Q: What does rev-vdW-DF2 give for cyclo[C(CH2CH3)CH2CH2CHCHCH] adsorbed on Ru(0001)?
A: The ΔE_ZPE,ads is -0.08 eV, the q_Bader(ads) is -0.32 e, the work function change upon adsorption at one adsorbate per 1.02 nm² is -1.28 eV and the highest harmonic vibrational frequency of the adsorbate is 3043 1/cm.

Task: estimate the rev-vdW-DF2 result for HN(CH3)2 adsorbed on Mo/Si-terminated tetragonal MoSi2(110).
Answer: ΔE_ZPE,ads 0.08 eV, q_Bader(ads) 0.04 e, work function change upon adsorption at one adsorbate per 1.25 nm² -0.70 eV and highest harmonic vibrational frequency of the adsorbate 3328 1/cm

Task: estimate the rev-vdW-DF2 result for the SiHCl3/Mo(110) adsorption system (remark: some starts fell apart, so it may be short-lived).
Answer: ΔE_ZPE,ads 0 eV, q_Bader(ads) -0.16 e, work function change upon adsorption at one adsorbate per 1.12 nm² -1.02 eV and highest harmonic vibrational frequency of the adsorbate 2205 1/cm

Task: estimate the rev-vdW-DF2 result for SiH3Cl adsorbed on Si-terminated C49-TiSi2(021) (axes a < c < b).
Answer: ΔE_ZPE,ads 0.01 eV, q_Bader(ads) -0.17 e, work function change upon adsorption at one adsorbate per 1.36 nm² 0.19 eV and highest harmonic vibrational frequency of the adsorbate 2193 1/cm